DFT results

1. ordered In0.25Al0.75As (P-43m, cubic), point defect Mg_In, ordered alloy: HSE06 hybrid DFT (remark: not checked against measurements) upper limit of the stable charge-state range 0.00 e, lowest stable charge state -1 e
2. ordered AlSb0.125As0.875 (F-43m, cubic), point defect O_i, ordered alloy: DD-RSH-CAM (remark: a lower state may be missing; a charge may not be stable; a further charge may be stable; this method missed its lab check) upper limit of the stable charge-state range 1 e
3. Al2MgO4 spinel, point defect Ir_Mg: HSE06 hybrid DFT (remark: a further charge may be stable) upper limit of the stable charge-state range 3 e, lowest stable charge state -3 e
4. anosovite-type N5Ta3, point defect Ir_Ta, 8f Wyckoff site, 6 N neighbours, mean distance 2.09 Å: HSE06 hybrid DFT (remark: a charge may not be stable) upper limit of the stable charge-state range 6 e